According to r²SCAN+rVV10, amorphous Ti0.85Sc0.1Zr0.05O1.95 (remark: a learned potential made the glass; this method failed its lab check; its conductivities tend to be low) has an Allen–Feldman (AF) thermal conductivity at T = 300 K of 1.23 W/m-K and a thermal diffusivity D at T = 300 K of 0.460 mm²/s.

According to r²SCAN+rVV10, amorphous Hf0.57Sr0.43O1.57 (remark: a learned potential made the glass; this method failed its lab check; its conductivities tend to be low) has an Allen–Feldman (AF) thermal conductivity at T = 300 K of 0.669 W/m-K and a thermal diffusivity D at T = 300 K of 0.302 mm²/s.

According to r²SCAN+rVV10, amorphous HfLuSrOxNy (Hf:Lu:Sr = 85:9:6, O:N = 50:50) (remark: a learned potential made the glass; this method failed its lab check; its conductivities tend to be low) has an Allen–Feldman (AF) thermal conductivity at T = 300 K of 0.790 W/m-K and a thermal diffusivity D at T = 300 K of 0.331 mm²/s.

At the r²SCAN+rVV10 level, amorphous Si78Zr22 oxide (remark: a learned potential made the glass; this method failed its lab check; its conductivities tend to be low) shows an Allen–Feldman (AF) thermal conductivity at T = 300 K of 0.751 W/m-K and a thermal diffusivity D at T = 300 K of 0.417 mm²/s.

According to r²SCAN+rVV10, amorphous Zr85La15 oxynitride with 30% N (remark: a learned potential made the glass; this method failed its lab check; its conductivities tend to be low) has an Allen–Feldman (AF) thermal conductivity at T = 300 K of 0.912 W/m-K and a thermal diffusivity D at T = 300 K of 0.392 mm²/s.

At the r²SCAN+rVV10 level, amorphous Ti0.48Lu0.4Zr0.12O1.8 (remark: a learned potential made the glass; this method failed its lab check; its conductivities tend to be low) shows an Allen–Feldman (AF) thermal conductivity at T = 300 K of 0.856 W/m-K and a thermal diffusivity D at T = 300 K of 0.335 mm²/s.

At the r²SCAN+rVV10 level, amorphous Ti0.62Ba0.19Si0.12Bi0.07O1.775 (remark: a learned potential made the glass; this method failed its lab check; its conductivities tend to be low) shows an Allen–Feldman (AF) thermal conductivity at T = 300 K of 0.776 W/m-K and a thermal diffusivity D at T = 300 K of 0.347 mm²/s.

According to r²SCAN+rVV10, amorphous In0.91Hf0.09O1.545 (remark: a learned potential made the glass; this method failed its lab check; its conductivities tend to be low) has an Allen–Feldman (AF) thermal conductivity at T = 300 K of 0.822 W/m-K and a thermal diffusivity D at T = 300 K of 0.326 mm²/s.